Formula	Case	Method	Remark	Number of contacts per unit area between film Ti and electrode Rh atoms [per nm²]	Shortest Ti(film)–Rh(electrode) distance [Å]	Interatomic distance averaged over Ti(film)···Rh(electrode) contacts [Å]
shorted PbZr$_{0.5}$Ti$_{0.5}$O$_{3}$-based FeCAP (P4mm phase, (001) orientation) with Rh(001) electrodes	17 cation planes thick, ending in (Zr,Ti)O2, ordered alloy, fcc Rh strained to fit the film, abrupt single-domain model, at the interface that the polarization points away from	r²SCAN+rVV10	not checked against measurements; the electrode is strained by up to 6.0%	12.6	2.96	3.00